DFT results

| formula | space group | system | theory | remark | result |
|---|---|---|---|---|---|
| InSb (indium monoantimonide) | No. 63 | pressurized to 4 GPa | r2SCAN+D4 | - | density of states within about 0.4 eV of the Fermi energy 0.318 states/eV per atom |
| Au6ScZn | No. 8 | - | AM05 | - | density of states within about 0.4 eV of the Fermi energy 0.467 states/eV per atom |
| HfRh | No. 51 | in the unit cell of NbRh | DFT-r2SCAN | - | density of states within about 0.4 eV of the Fermi energy 0.633 states/eV per atom |
| Co4Ga3V | No. 63 | pressurized to 5 GPa | DFT-PBEsol | - | density of states within about 0.4 eV of the Fermi energy 0.744 states/eV per atom; spin polarization ratio near the Fermi energy 28.64 %; maximum local spin moment 0.532 Bohr magnetons |
| MgNi2Ga | Fm-3m | - | optB86b-vdW | - | density of states within about 0.4 eV of the Fermi energy 0.568 states/eV per atom |
| Nb2WMoSe8 | Pmm2 | - | optB88-vdW | - | density of states within about 0.4 eV of the Fermi energy 0.437 states/eV per atom |
| Fe3Ni6PdPt2 | No. 25 | pressurized to 2.5 GPa | DFT-PBEsol | - | density of states within about 0.4 eV of the Fermi energy 0.939 states/eV per atom; spin polarization ratio near the Fermi energy -56.92 %; maximum local spin moment 3.060 Bohr magnetons |
| La4SSe2W | No. 69 | - | DFT-PBEsol | - | density of states within about 0.4 eV of the Fermi energy 0.777 states/eV per atom |
| Al2AsBN2 | No. 156 | - | DFT (LDA) | - | density of states within about 0.4 eV of the Fermi energy 0.099 states/eV per atom |
| MoSe8Ta2W | No. 187 | +0.8% uniaxial deformation along [11-20] | rev-vdW-DF2 | - | density of states within about 0.4 eV of the Fermi energy 0.382 states/eV per atom; E(ε) − E(0) 0.587 meV/atom; longitudinal stress in uniaxial tension (+) or compression (−) 1.182 GPa |
| TaCo5 | Cmmm | spins ferromagnetic | DFT-PBEsol | - | density of states within about 0.4 eV of the Fermi energy 1.136 states/eV per atom; spin polarization ratio near the Fermi energy -33.38 %; maximum local spin moment 1.180 Bohr magnetons |
| Al9CuRh5 | No. 146 | pressurized to 9 GPa | mTASK | - | density of states within about 0.4 eV of the Fermi energy 0.359 states/eV per atom |
| AlFe4Si2V | No. 166 | R-3m ordering, 50% unlike pairs | vdW-DF2 | - | density of states within about 0.4 eV of the Fermi energy 0.470 states/eV per atom |
| Th3P4-type La3Te4 | - | +1% uniaxial deformation along [110] | DFT-r2SCAN | - | density of states within about 0.4 eV of the Fermi energy 0.792 states/eV per atom; E(ε) − E(0) 0.611 meV/atom; longitudinal stress in uniaxial tension (+) or compression (−) 0.562 GPa |
| CaCo2Ge2 | I4/mmm | - | LDA+U | - | density of states within about 0.4 eV of the Fermi energy 0.565 states/eV per atom |
| Al2IrNi3Pt6 | No. 156 | - | DFT-PBEsol | - | density of states within about 0.4 eV of the Fermi energy 1.179 states/eV per atom |
| IrMn2O4 | No. 74 | Imma ordering, 62% unlike pairs | BLYP | not the ground state | density of states within about 0.4 eV of the Fermi energy 0.667 states/eV per atom; spin polarization ratio near the Fermi energy -38.35 %; maximum local spin moment 4.213 Bohr magnetons |
| AuCu2Pd6Sn3 | No. 47 | -2.25% (010) biaxial strain | BEEF-vdW | - | density of states within about 0.4 eV of the Fermi energy 0.474 states/eV per atom; E(ε) − E(0) 6.697 meV/atom; mean in-plane stress (negative in compression) -2.876 GPa |
| γ-trititanium pentaoxide | - | under +1.5% shear between [010] and [100] | DFT-r2SCAN | doubtful: the average over energy may be far from the value at the Fermi level itself, and can even change the other way | density of states within about 0.4 eV of the Fermi energy 0.680 states/eV per atom |
| CoFe5GeMn | No. 10 | P2/m ordering, 29% unlike pairs | DFT-r2SCAN | - | density of states within about 0.4 eV of the Fermi energy 0.596 states/eV per atom; spin polarization ratio near the Fermi energy -25.76 %; maximum local spin moment 2.926 Bohr magnetons |
| β-NbPt3 | - | -3.6% (010) biaxial strain | DFT-PBEsol | - | density of states within about 0.4 eV of the Fermi energy 0.526 states/eV per atom; E(ε) − E(0) 64.98 meV/atom; mean in-plane stress (negative in compression) -18.15 GPa |
| NaLi2MoO4 | P-421m | - | r2SCAN-L | - | density of states within about 0.4 eV of the Fermi energy 0.196 states/eV per atom; spin polarization ratio near the Fermi energy 69.63 %; maximum local spin moment 0.670 Bohr magnetons |
| Au3CuNi8 | No. 187 | pressurized to 6 GPa | DFT-PBEsol | - | density of states within about 0.4 eV of the Fermi energy 1.706 states/eV per atom; spin polarization ratio near the Fermi energy -37.90 %; maximum local spin moment 0.404 Bohr magnetons |
| Hf4Se8Te2Zr | No. 156 | pressurized to 8 GPa | DFT (LDA) | - | density of states within about 0.4 eV of the Fermi energy 0.216 states/eV per atom |
| MgZrGa6 | C2/m | P4/mmm order | DFT-HSE06 | - | density of states within about 0.4 eV of the Fermi energy 0.338 states/eV per atom |
| NbWS2Se2 | Pm | +1.6% biaxial strain in the (001) plane | r2SCAN+D3(BJ) | - | density of states within about 0.4 eV of the Fermi energy 0.343 states/eV per atom; E(ε) − E(0) 7.392 meV/atom; mean in-plane stress (negative in compression) 3.768 GPa |
| In7Zn5 | No. 25 | in the unit cell of In7Sn5 | vdW-DF3-opt1 | doubtful | density of states within about 0.4 eV of the Fermi energy 0.462 states/eV per atom |
| Ge3Hg3Se5Te | C2/m | - | DFT-r2SCAN | - | density of states within about 0.4 eV of the Fermi energy 0.247 states/eV per atom |
| Al12Ta3W | No. 71 | +3% (001) biaxial strain | DFT-PBEsol | - | density of states within about 0.4 eV of the Fermi energy 0.315 states/eV per atom; E(ε) − E(0) 28.32 meV/atom; mean in-plane stress (negative in compression) 9.217 GPa |
| Mo2Ta | No. 194 | in the unit cell of TaCr2 | vdW-DF3-opt1 | - | density of states within about 0.4 eV of the Fermi energy 0.915 states/eV per atom |
| Sn5Pb4Si3 | P3m1 | at 2 GPa | DFT-HSE06 | - | density of states within about 0.4 eV of the Fermi energy 0.123 states/eV per atom |
| WCo4NiSi9 | R3m | -3.6% uniaxial strain along [1-100], other dimensions held | DFT-PBEsol | - | density of states within about 0.4 eV of the Fermi energy 0.332 states/eV per atom; E(ε) − E(0) 17.77 meV/atom; longitudinal stress in uniaxial tension (+) or compression (−) -12.52 GPa |